Simulation summary

We ran LAK on r2SCAN geometries on an O atom (bonded to 1 Ga and 3 Zn; 3.24 Å from the defect) at interstitial H (charge -1; as a hydroxyl; nearest metals Ga at 2.2 Å, Ga at 2.5 Å, Ga at 2.7 Å, Zn at 2.8 Å and In at 3.0 Å) in non-crystalline InGaZnO4 (remark: such values missed their lab check; a learned potential made the glass; metals trap two of the electrons, and in HSE06 such forms are almost never as stable as charge +1; includes a lasting rearrangement of the glass) and found that its ¹⁷O C_Q is 3.53 MHz.

We ran CCSD(T)//ωB97X-D3(BJ) on the gas-phase reaction SiCl(CH3)3 + SiH(OSiH3)3 → SiH(CH3)3 + SiCl(OSiH3)3 (second reactant: a molecular model of a hydride; surface modeled: silica) (remark: not checked against measurements) and found that its reaction enthalpy ΔH_r (298 K) is 8.3 kJ/mol.